clean Si(001)-2×1, reaction B2H6(g) → BH3* + BH3* (dissociative adsorption; the two halves go to opposite ends of two neighbouring dimers) at whichever two nearby dimer atoms give the lowest path (bare Si and bare Si), 2.36 nm² cell by rev-vdW-DF2//r²SCAN+rVV10 (remark: r2SCAN+rVV10 missed its lab check on barriers) → activation barrier relative to an intermediate 0.76 eV, transition state energy with respect to the isolated reactants -0.07 eV, reverse barrier height E_b,rev 0.98 eV
an N vacancy near the interface of pseudomorphic Al0.5Ga0.5N on GaN(0001), 1.0 Å into the Al0.5Ga0.5N from interface 1, the Ga face, (0001), of GaN against Al0.5Ga0.5N, at a site bonded to 1 Al + 3 Ga by TASK (remark: one site in one model; the same calculation in HSE06 missed its lab check) → effective correlation energy U (negative for negative-U behavior), charge state +2 -0.17 eV, effective correlation energy U (negative for negative-U behavior), charge state +1 2.91 eV, effective correlation energy U (negative for negative-U behavior), charge state 0 0.15 eV
decomposition of chemisorbed or physisorbed TiNCl₃ to surface-bound TiNCl₂ and Cl on N/Ti-terminated TiN(100) by harmonic transition-state theory on rev-vdW-DF2 (remark: this method missed its lab check on barriers) → log10(k_1/s⁻¹), forward step, T = 200 °C 5.9, log10(k_1/s⁻¹), forward step, T = 300 °C 7.1, log10(k_1/s⁻¹), forward step, T = 400 °C 8.0, log10 of the reverse reaction rate per site in s⁻¹ at unit coverages and 300 °C 9.0
low-density amorphous InGaZnO₄ (5.53 g/cm³), In atom (neighbours O at 1.97, 2.01, 2.07 and 2.20 Å; nearest metal Ga at 2.75 Å; 3.32 Å from the defect) at an O vacancy (charge +2; the missing O was bonded to 2 In and 1 Zn; nearest metals Zn at 2.8 Å, In at 2.9 Å, Zn at 3.2 Å, In at 3.3 Å and Ga at 3.6 Å) by LAK on r²SCAN geometries (remark: such values missed their lab check, which had only other elements; a learned potential made the glass) → QCC C_Q for In-115 395 MHz, η (EFG) 0.16
Σ3 [1-10]((441)/(225)) asymmetric tilt GB of fcc Ag by DFT-r2SCAN (remark: not checked against measurements) → reversible work of separation into plain, relaxed crystal faces 1.90 J/m², bulk W_sep on the GB planes 2.11 J/m²
fluorinated α-Al₂O₃(0001) with 15.3 F/nm², top Al atom (originally bonded to 3 O and 3 F) carrying 1 Br (the surface has 1 F fewer), 1.37 nm² cell by r²SCAN+rVV10 → Bader charge of the Al atom 2.58 e, Al atom outward displacement 0.06 Å, smallest bond length linking the aluminum atom to the surface 1.76 Å, N_b(Al–surface), remaining 5
CO/Ru(10-11) by RPBE//rev-vdW-DF2 (remark: the same calculation in rev-vdW-DF2 missed its lab check) → energy of adsorption (negative = exothermic) -1.63 eV, formation energy relative to CH₄(g), H₂O(g) and H₂(g) 1.09 eV
InP (indium phosphide) [F-43m], in shear on (110) along [1-10], other stresses relaxed by DFT-r2SCAN → energy increase ΔE relative to the unsheared crystal at 42% shear strain 262.6 meV per atom, energy increase ΔE relative to the unsheared crystal at 45.5% shear strain 300.7 meV per atom, energy increase ΔE relative to the unsheared crystal at 49% shear strain 340.2 meV per atom, energy increase ΔE relative to the unsheared crystal at 52.5% shear strain 380.4 meV per atom, energy increase ΔE relative to the unsheared crystal at 56% shear strain 421.7 meV per atom
single nickel adatom on suspended monolayer SnS₂ (1T polytype) without defects by HSE06+rVV10 on r²SCAN+rVV10 geometries (remark: not checked against measurements) → through-sheet diffusion barrier from where the atom lands 2.01 eV
wurtzite GaN with Mg on 6.25% of the cation sites and Mo on 2.08% of the cation sites, stress-free, one quasi-random Ga44Mg3MoN48 cell, single domain by DFT-PBEsol (remark: not checked against measurements) → elastic stiffness constant C11 322 GPa, elastic stiffness constant C12 125 GPa, elastic stiffness constant C13 93 GPa, elastic stiffness constant C33 343 GPa, elastic stiffness constant C44 85 GPa
one Al atom on free-standing monolayer 1H-TaS2 with one Ta vacancy by RPBE on rev-vdW-DF2 geometries (remark: not checked against measurements; leaving the opening costs more) → through-sheet diffusion barrier from where the atom lands 0.01 eV, barrier to cross the sheet from its most stable binding site 0.04 eV
SiH₃SiH₂/Rh(211) by rev-vdW-DF2 (remark: some starts fell apart, so it may be short-lived) → adsorbate net charge from Bader charge analysis 0.67 e, work function change upon adsorption at one adsorbate per 1.07 nm² -0.26 eV, top harmonic vibrational frequency of the adsorbed species 2172 1/cm
amorphous In-Ga-O with In:Ga = 1:1, In atom (neighbours O at 2.12, 2.14, 2.22, 2.26, 2.29 and 2.40 Å; nearest metal In at 3.08 Å; 4.91 Å from the defect) at an O vacancy (charge +1; the missing O was bonded to 1 In and 2 Ga; nearest metals Ga at 1.7 Å, Ga at 1.8 Å, In at 2.5 Å, In at 3.5 Å and In at 3.8 Å) by HSE06 on r²SCAN geometries (remark: a learned potential made the glass; this form is never the stable one in HSE06) → s-projected atomic spin population (PAW sphere) 0.005 electrons, l = 1 projected spin population in the atom's PAW augmentation sphere 0.002 electrons, spin-up minus spin-down d occupation in the atom's PAW sphere 0.001 electrons
β-silicon nitride [P6₃/m], substitutional iridium on the silicon site, net spin 1 μB at charge -2 and 0 μB at charge -3, in a metastable form at charge -2 by DD-r²SCAN (remark: the spin is unsure) → mass-weighted displacement ΔQ between charge states -2 and -3 4.84 amu^½ Å, largest atom displacement on changing charge state, -2/-3 0.74 Å
the first transition state in the aqueous cleavage of the Si-C bond of Si(OH)3-CH2Cl (a cluster model of a low-k film, as made or after a plasma) by OH⁻, 3 further explicit waters, etchant at 1 mol/L, associative path; at this point: Si-O forms and H transfer by ωB97M-V/SMD//B3LYP-D4 → Wiberg bond index of the Si–C bond to the leaving group 0.71, IAO net charge q(Si) of the central atom 1.80 e, IAO atomic charge on the departing C atom -0.69 e, WBI(Si–O, forming) 0.18
amorphous SiO2 with 4.1 OH per nm², reaction O-H* + Hf(NEtMe)4 → O-Hf(NEtMe)3* + HNEtMe (Hf(NEtMe)4 = tetrakis(ethylmethylamido)hafnium) at a full inhibitor layer of butylphosphonic acid (bound by BuPO3H2 + OH* → PC4H10O3* + H2O; 3.4 per nm²), less one molecule per cell,, 1.45 nm² cell by r²SCAN+rVV10 (remark: an unconfirmed saddle; one patch of a glass that a learned potential made; the slab has a lower form) → d(H–N) of the reacting pair at the TS 1.03 Å, d(Hf–O) of the reacting pair at the TS 2.96 Å, d(O–H) of the reacting pair at the TS 1.72 Å, d(Hf–N) of the reacting pair at the TS 2.42 Å
m-hafnia, nitrogen-hydrogen pair (N_O–Hᵢ), charge -1, spin 1/2, on the O site with 3 Hf at a mean 2.08 Å, about C1 symmetry, nucleus: O with 4 Hf at 2.11 to 2.26 Å, 2.2 Å from the atom with the most spin by DD-PBE0 on HSE06 geometries (remark: this charge is never the stable one) → ¹⁷O isotropic hyperfine coupling constant -1.08 MHz, uniaxial hyperfine constant b of the oxygen-17 nucleus (A∥ = a + 2b) -5.88 MHz, ¹⁷O NQCC -0.39 MHz, Voronoi spin population of the atom 0.080 electrons
gas-phase dissociation Si(NHtBu)⁺ → Si⁺ + NHtBu by ωB97M-V//ωB97X-D3(BJ) (remark: not checked against measurements) → reaction energy for dissociation at 0 K 6.05 eV
decomposition of adsorbed Pt(acac)2 to adsorbed Pt(acac) and adsorbed acetylacetonate on Pt(111), acac: acetylacetonate by rev-vdW-DF2 (remark: this method missed its lab check; DFT didn't follow the whole path; the saddle is mainly another motion than the bond's breaking) → E_TS − E_IS, with the adsorbed reactant as initial state 1.03 eV, transition-state energy relative to the gas-phase reactant -1.44 eV
gas-phase dissociation AlH(SiMe3) → AlH + SiMe3 by r²SCAN-D4//ωB97X-D3(BJ) (remark: not checked against measurements) → BDE at 0 K 1.68 eV
the gas-phase dissociation RhCp(PH3) → RhCp + PH3 by r²SCAN-D4//ωB97X-D3(BJ) (remark: not checked against measurements; a ground state's spin is unsure) → BDE at 0 K 1.81 eV
amorphous Ga-Zn-O with Ga:Zn = 5:1, O atom (bonded to 3 Ga and 1 Zn; to 2 Ga and 2 Zn without the defect; 2.46 Å from the defect) at interstitial H (charge -1; as H on metal; nearest metals Ga at 1.6 Å, Ga at 2.4 Å, Ga at 2.9 Å, Ga at 3.0 Å and Zn at 3.1 Å) by LAK on r²SCAN geometries (remark: such values missed their lab check; a learned potential made the glass; usually not the lowest form at this charge) → NQCC C_Q for ¹⁷O -4.04 MHz
O-deficient, Y-doped monoclinic ZrO₂ (P21/c), 6.25% of cation sites holding Y and 1.56% of O sites empty for charge neutrality, clamped to the polar phase's (001) plane at +2% biaxial strain, in its own lowest orientation, one quasi-random Zr30Y2O63 cell by r²SCAN+rVV10 → mass density 5.711 g/cm³, ω_eff of the polar phonons 346 1/cm
reaction Ni(CH3NC(CH3)NCH2)(Me-amd)* → Ni(Me-amd)* + CH3NC(CH3)NCH2* on Al/Ni-terminated NiAl(110), Me-amd: N,N'-dimethylacetamidinate by RPBE//rev-vdW-DF2 → E_TS − E_IS, with the adsorbed reactant as initial state 0.12 eV
ZrO₂ (zirconium dioxide) [P4₂/nmc], substitutional nickel on the zirconium site by DD-RSH-CAM (remark: less sure for a partly filled d or f shell; this method missed its lab check) → charge-state transition level (2-/4-) referenced to the VBM 6.23 eV, charge-state transition level (2-/4-) under the CBM 0.44 eV
a 2-atom W cluster on bare GaN(10-10), lowest heaped or upright form by r²SCAN+rVV10 → r_min(W-W) within the cluster 2.26 Å, d_min to surface N 1.95 Å, overall charge state of the cluster from Bader charge analysis 0.86 e, cluster-projected net spin moment, Hirshfeld scheme 2.5 Bohr magnetons, cluster adhesion energy referenced to the unrelaxed gas-phase cluster in its supported shape (positive means bound) 3.95 eV
reaction hfac* → CF3CCHC(CF3)O* + O* on Al-terminated θ-CuAl2(001), hfac: hexafluoroacetylacetonate by rev-vdW-DF2 (remark: the surface itself rearranges) → C–O distance in the transition state, breaking bond 1.89 Å, absolute value of the transition-state imaginary frequency, frozen slab 290 1/cm, net Bader charge of the adsorbate at the transition state -4.07 e, ZPE difference between transition state and initial state -0.03 eV
gas-phase dissociation SiH(NMe2)2⁺ → Si(NMe2)2⁺ + H by ωB97M-V//ωB97X-D3(BJ) (remark: not checked against measurements) → reaction energy for dissociation at 0 K 3.97 eV
OH-terminated amorphous TiO₂ (4.1 OH nm⁻²), MoCl5 adsorbed on a full inhibitor layer of ethanol (bound by EtOH + OH* → C2H5O* + H2O; 4.1 per nm²), less one molecule per cell,, 1.46 nm² cell by transition-state theory on r²SCAN+rVV10 (remark: not checked against measurements; one patch of a glass that a learned potential made; with estimated vibrations) → activation energy for molecular desorption from the Arrhenius equation at 400 °C 1.44 eV, log10(A_des / s⁻¹) for molecular desorption at 400 °C 18.6, common logarithm of k_des in s⁻¹ for the molecularly adsorbed species leaving intact at 250 °C 4.7, common logarithm of k_des in s⁻¹ for the molecularly adsorbed species leaving intact at 400 °C 7.8, common logarithm of k_des in s⁻¹ for the molecularly adsorbed species leaving intact at 550 °C 9.7
MoCl₅* + B* → MoCl₄* + BCl* over Mo(110) at an B precoverage of 23.2 per nm², 1.12 nm² cell by r²SCAN+rVV10//rev-vdW-DF2 (remark: the same calculation in rev-vdW-DF2 missed its lab check on clean surfaces' barriers; the barrier may be too low, as DFT didn't follow the whole path; DFT didn't follow the whole path) → E_TS − E_IS, with the reactants adsorbed separately as the initial state 0.39 eV
the aqueous cleavage of the Hf-O bond of Hf(OH)2F-OHf(OH)3 (a cluster model of HfO2) by acid hydrolysis with H3O⁺, 3 further explicit waters, etchant at 1 mol/L, hydrolysis by ωB97M-V/SMD//B3LYP-D4 (remark: this method missed its lab check; the change with temperature is unreliable; the metal has fewer neighbors than in many solids, so may react far more easily than its film; the metal may hold too few waters; ωB97M-V's barriers on metals are below measured ones; forms with a further bridge, which can be much lower, were left out) → activation free energy at 80 °C (largest rise from the reactants or any earlier minimum) 68.0 kJ mol⁻¹, log10 of the reaction rate per bond in 1/s from the Eyring equation at 80 °C with 1 M etchant 2.8, activation free energy at 160 °C (largest rise from the reactants or any earlier minimum) 70.9 kJ mol⁻¹, log10 of the reaction rate per bond in 1/s from the Eyring equation at 160 °C with 1 M etchant 4.4
gas-phase reaction InMe2(OiPr) → InMe2(OH) + propene by PBE0-D3(BJ) (remark: not checked against measurements) → ΔH‡_298K for a single step 242.9 kJ mol⁻¹, Δ‡S (one step, 298 K, 1 bar) 7 J/(mol K)